First-principles data

[DD-r2SCAN] monoclinic HfO2 [P21/c], In on Hf's site next to Nb on Hf's site, net spin 1 μB at charge +1 and 0 μB at charge 0 (remark: such values missed their lab check): vertical emission energy for radiative electron capture at charge state +1 = 4.34 eV